Computed values

a-InGaZnO (In:Ga:Zn = 2:3:1), O atom (bonded to 1 In and 2 Ga; 2.79 Å from the defect) at an O vacancy holding one H (charge -1; as H on metal; the missing O was bonded to 1 In, 1 Ga and 1 Zn; nearest metals In at 1.8 Å, Zn at 2.1 Å, Ga at 2.3 Å, In at 3.2 Å and In at 3.3 Å)
functional: DFT-r2SCAN
remark: not checked against measurements; a learned potential made the glass; it may ionize in a larger cell; metals trap two of the electrons, and in HSE06 such forms are almost never as stable as charge +1; includes a lasting rearrangement of the glass; without the cell's charged background, about 0.2 eV higher per unit of positive charge; with the core hole its sign may differ
initial-state oxygen 1s core-electron binding energy minus its mean value in the film without defects: 0.10 eV
O 1s BE shift (initial state only, same atom, defective minus pristine): -0.07 eV